First-principles data

Calculations on GaAlIn2N4 in Pc with optB86b-vdW (remark: doubtful: it includes the strain energy of another functional's geometry) yield an excess enthalpy over a mechanical mixture of Pmn21 GaAl3N4 and Pmn21 GaIn3N4 of 3.579 meV/atom.